DFT results

With SevenNet-0 (machine-learned potential), we obtain for vanadium diboride [R-3m] (uniaxial ε_[0001] = +1.6%, ε$_⊥$ = 0) an energy relative to the unstrained cell of 2.970 meV/atom and a uniaxial stress, positive in tension of 6.843 GPa.